formula  symmetry  case  functional  remark  result
reaction SiH3CH3* → CH3* + SiH3* on Ni-terminated δ-Ni2Si(100) (axes b < a < c) precovered with 2.9 CH2CHCH2 per nm²  -  slab area 1.05 × 10⁻¹⁴ cm² per cell  harmonic transition-state theory on r²SCAN+rVV10//rev-vdW-DF2  the same calculation in rev-vdW-DF2 missed its lab check on clean surfaces' barriers; the layer rearranges into a higher form than its reference, and a lower one may exist; the barrier may be too high, as the path starts above the reactants' lowest state; an earlier saddle may be higher  log10 of the forward rate constant in s⁻¹ (200 °C) -2.6; log10 of the forward rate constant in s⁻¹ (300 °C) 0.1; log10 of the forward rate constant in s⁻¹ (400 °C) 1.9; log10 of the backward rate constant in s⁻¹ (300 °C, per site at unit coverages) 2.9
breaking of the Si-O bond in a cluster model of SiO₂, Si(OSiH₃)(OH)₂-OSiH₃, on reaction with HF₂⁻ in the aqueous phase  -  plus 6 explicit H2O, etchant conc. 1 M, proceeding associatively  ωB97M-V/SMD//B3LYP-D4  this method missed its lab check  gas-phase electronic part of the Gibbs energy barrier at 25 °C -46.5 kJ/mol; continuum solvation part of the Gibbs energy barrier at 25 °C 16.1 kJ/mol; zero-point part of the Gibbs energy barrier at 25 °C 12.5 kJ/mol; thermal enthalpy part of the Gibbs energy barrier at 25 °C -3.5 kJ/mol; entropic (-TΔS) part of the Gibbs energy barrier at 25 °C 65.0 kJ/mol
amorphous In-Ga-Zn oxide (In:Ga:Zn = 5:1:6)  -  Zn atom (bonded to 4 O; 3.05 Å from the defect) at an O vacancy (charge 0; the missing O was bonded to 2 In and 2 Zn; nearest metals In at 1.7 Å, Zn at 1.7 Å, In at 2.4 Å, Zn at 2.7 Å and Zn at 3.1 Å)  LAK on r²SCAN geometries  such values missed their lab check; a learned potential made the glass  quadrupole coupling C_Q of ⁶⁷Zn 12.8 MHz
reaction MoH2Cp2* → MoH2(cyclo[CCHCHCHCH])(Cp)* + H* on Si-terminated tetragonal MoSi2(112) precovered with 3.6 N(CH3)2 per nm²  -  slab area 1.65 × 10⁻¹⁴ cm² per cell  RPBE//rev-vdW-DF2  it binds differently on the clean surface  energy of the transition state less that on the clean surface, both relative to the gas 2.51 eV
bare RuO2(110)  -  ordered monolayer of the carboxylic acid C13H26O2 (R-COOH → RCOO* + H*, R = dodecyl, H* on a surface anion), 3.4 molecules per nm², 2 per cell  rev-vdW-DF2  this kind of calculation missed its lab check; r2SCAN+rVV10's magnetism here may be an artefact; such tilts were far too large; without spin, though the layer may be magnetic  mean tilt of the tails from the surface normal 53.5 degrees
H-decorated N vacancy close to the interface of Si₂N₂O on Si(001)  -  0.2 angstroms inside the silicon from interface 1  hybrid DFT (HSE06)  one site in one model; the defect moves or rebonds away from this site; includes a wider rearrangement of the stack; not checked against measurements  binding energy (positive if bound) relative to interstitial H 4.5 Å into the amorphous Si2N2O (Fermi level at the VBM of Si) -1.16 eV; binding energy (positive if bound) relative to interstitial H 4.5 Å into the amorphous Si2N2O (Fermi level at mid-gap of Si) -0.04 eV; binding energy (positive if bound) relative to interstitial H 4.5 Å into the amorphous Si2N2O (Fermi level at the CBM of Si) 0.25 eV
T-phase (P42/nmc) HfO₂ (001) film with 4 layers of metal ions and vacuum on both sides  -  indexing cell: 3.6 × 3.6 × 5.2 Å, surface substitution: O → 2 F, count on each face: 2 per 25 Å² cell  r²SCAN+rVV10  not checked against measurements; the film left that phase as it relaxed, and what it became depends on the search  excess stress per face along the cell's 5.04 Å edge (positive if tensile) -0.76 N/m; excess stress per face perpendicular to the cell's 5.04 Å edge (positive if tensile) -6.59 N/m
4H-SiC  #186  interstitial C adjacent to B at the Si position (Cᵢ–B_Si), minimum-energy configuration at every charge state  hybrid DFT (HSE06)  not checked against measurements  relaxation volume (charge +1, Fermi level at the valence band top) 2.0 Å³; relaxation volume (charge +1, Fermi level at the conduction band bottom) 2.4 Å³; slope of the formation energy with tensile biaxial strain in the (001) plane (charge +1, Fermi level at the valence band top) -121 meV/%; slope of the formation energy with tensile strain under uniaxial stress along [100] (charge +1, Fermi level at the valence band top, minimum over orientations) -110 meV/%; slope of the formation energy with tensile strain under uniaxial stress along [100] (charge +1, Fermi level at the valence band top, maximum over orientations) 77 meV/%
amorphous ternary oxide containing indium and zinc in a mole ratio of 1 to 5  -  Zn atom (bonded to 3 O; to 4 O without the defect; 1.70 Å from the defect) at an O vacancy (charge 0; the missing O was bonded to 1 In and 3 Zn; nearest metals Zn at 1.7 Å, Zn at 1.7 Å, Zn at 1.7 Å, In at 2.5 Å and In at 3.4 Å)  DFT (r2SCAN)  such values missed their lab check; a learned potential made the glass  quadrupole coupling C_Q of ⁶⁷Zn 18.8 MHz; field-gradient asymmetry η 0.75
the gas-phase protolysis Si(CH3)4 + CH3C(O)OH → Si(CH3)3(OC(CH3)(O)) + CH4  -  -  transition-state theory with Eckart tunneling on r²SCAN-D4//ωB97X-D3(BJ)  the same calculation in ωB97M-V missed its lab check on rates  log10 of the rate constant in cm³ molecule⁻¹ s⁻¹ (100 °C, high-pressure limit) -35.7; log10 of the rate constant in cm³ molecule⁻¹ s⁻¹ (200 °C, high-pressure limit) -31.3; log10 of the rate constant in cm³ molecule⁻¹ s⁻¹ (300 °C, high-pressure limit) -28.5; log10 of the rate constant in cm³ molecule⁻¹ s⁻¹ (400 °C, high-pressure limit) -26.4
rhombohedral LaAlO₃  -  vacancy on the La sublattice (VLa), total magnetic moment 4 μB for q = +1 and 3 μB for q = 0  DD-r²SCAN  the spin is unsure; a real capture probably passes through an excited state; the carrier changes its orbital on the way; from an extrapolated curve; such barriers missed their lab check, and real ones can be far lower  classical capture barrier from the configuration-coordinate curves (hole capture at charge 0) 0.04 eV; Marcus capture barrier (hole capture at charge 0) 0.04 eV
amorphous In2O3  -  O atom (bonded to 4 In at 2.12 to 2.37 Å), defect-free, quenched sample 7  r²SCAN with semicore states  such values missed their lab check; a learned potential made the glass  quadrupole coupling C_Q of ¹⁷O -1.87 MHz
SiCl₄* → SiCl₃* + Cl* on Ni/Si-terminated NiSi(111) with 1.9 (Cp) per nm² already adsorbed  -  slab area 1.54 × 10⁻¹⁴ cm² per cell  optB88-vdW//rev-vdW-DF2  the same calculation in rev-vdW-DF2 missed its lab check on clean surfaces' barriers; the saddle is mainly another motion than the bond's breaking  activation barrier from the adsorbed reactant 0.49 eV; energy of the transition state relative to the gas-phase reactant -0.22 eV
amorphous InGaZnO4  -  O atom (neighbours Zn at 1.93 Å (which has 5 O), In at 2.09 Å (5 O), In at 2.12 Å (4 O), Zn at 2.36 Å (4 O); 4.39 Å from the defect) at an O vacancy holding one H (charge 0; as H on metal; the missing O was bonded to 3 In; nearest metals In at 2.0 Å, In at 2.2 Å, In at 2.3 Å, Zn at 3.1 Å and In at 3.1 Å)  LAK on r²SCAN geometries  not checked against measurements; a learned potential made the glass; the structure isn't a minimum in HSE06; it may ionize in a larger cell; this form is never the stable one in HSE06  isotropic ¹⁷O hyperfine coupling -56.7 MHz; principal ¹⁷O hyperfine value (smallest in size) -46.9 MHz; principal ¹⁷O hyperfine value (middle in size) -47.5 MHz; principal ¹⁷O hyperfine value (largest in size) -75.6 MHz
Ni(Me-amd)2 adsorbed on Al-terminated NiAl(100)  -  Me-amd: N,N'-dimethylacetamidinate  detailed balance with unit sticking on rev-vdW-DF2  this method missed its lab check on binding energies; some starts fell apart, so it may be short-lived  log10 of the desorption rate constant in s⁻¹ (200 °C) -43.5; log10 of the desorption rate constant in s⁻¹ (300 °C) -31.8; log10 of the desorption rate constant in s⁻¹ (400 °C) -23.6
amorphous In-Ga-Zn oxide (In:Ga:Zn = 2:1:2)  -  Zn atom (bonded to 4 O at 1.93 to 2.18 Å), defect-free, quenched sample 5  r²SCAN with semicore states  such values missed their lab check; a learned potential made the glass  quadrupole coupling C_Q of ⁶⁷Zn -20.3 MHz